DFT results

* CaCu6O8 in Fm-3m, Cl substituting for O, 1 in 32: WC DOS near E_F (about ±0.4 eV) 0.493 states/eV per atom
* Cs2NiPo2 in Immm, (100) surface, 7.9 Å film: HISS electron affinity (EA) 1.90 eV